Crystal  Space group  System  Method  Remark  Result
monoclinic HfO2  P21/c  La on Hf's site next to Ta on Hf's site, charge 0, atom: O with 1 Ta at 1.96 Å and 2 Hf at 2.13 to 2.18 Å, 2.0 Å from the defect  PBEsol ΔSCF on r2SCAN geometries  such values missed their lab check  O 1s binding energy shift with respect to the corresponding site in the pristine bulk 0.37 eV; O 1s core-level binding energy shift relative to the average over O sites in the perfect crystal 0.13 eV
In-Zn-O in the amorphous phase (In:Zn at. ratio 1:5)  -  O atom (neighbours Zn at 2.00 Å (which has 4 O), Zn at 2.00 Å (3 O), Zn at 2.14 Å (4 O), In at 2.22 Å (6 O); 3.25 Å from the defect) at an O vacancy (charge 0; the missing O was bonded to 4 Zn; nearest metals Zn at 1.6 Å, Zn at 1.8 Å, Zn at 1.8 Å, Zn at 2.2 Å and Zn at 2.7 Å)  HSE06 ΔSCF on r2SCAN geometries  not checked against measurements; a learned potential made the glass; it may ionize in a larger cell  ΔBE(O 1s) relative to the O mean in the defect-free film -0.28 eV